DFT results

When the band of the skeletal bend at C bonded to three C and Hf (mixed with the C-C stretch of CH3 bonded to C; 4 modes per cell) at the reacting site after the step O-H* + Hf(MeCp)2Me(OMe) → O-Hf(MeCp)2(OMe)* + CH4 on Q³ α-cristobalite SiO2(101) surface (4.9 SiOH nm⁻²) (1.6 nm² cell) is calculated with rev-vdW-DF2 (remark: not checked against measurements; the product may have lower forms), the per-cell infrared absorption intensity for light polarized normal to the surface is 0.8 km/mol. We ran rev-vdW-DF2 on the band of the Si-H stretch of SiH bonded to three Si (2 modes per cell) at the reacting site after the step Cl* + H* → HCl(g) (with one atom from each of two neighbouring top atoms that aren't dimerised (SiH-Cl and SiH-H); each site atom also has an outer H) on Si(001)-(2×1) surface terminated with hydrogen except at the reaction site (2.4 nm² cell) (remark: not checked against measurements; the product may have lower forms) and found that its per-cell infrared absorption intensity for light polarized normal to the surface is 34 km/mol.